We ran HSE06 with spin-orbit coupling on Cu2ZnSiTe4 (I-42m) and found that its E_g (HSE06+SOC) is 0.98 eV, its HSE06 valence-band split-off energy is 0.728 eV, its VB-edge spin splitting Δ_v from HSE06 is 0.000 meV, its HSE06 Rashba coefficient α_R at the VBM is 0.15 eV Å, its HSE06 spin splitting at the conduction band minimum is 17 meV and its CBM Rashba splitting coefficient calculated with HSE06 is 0.45 eV Å. Experiment gives it a band gap of 1.47 eV (tetragonal). We ran HSE06 with spin-orbit coupling on yttrium(III) iodide (P6₃/mmc) and found that its E_g (HSE06+SOC) is 2.32 eV, its VB-edge spin splitting Δ_v from HSE06 is 0.000 meV, its HSE06 Rashba coefficient α_R at the VBM is 0.00 eV Å, its HSE06 spin splitting at the conduction band minimum is 0.000 meV, its CBM Rashba splitting coefficient calculated with HSE06 is 0.00 eV Å and its HSE06 VBM valley splitting is 0.000 meV.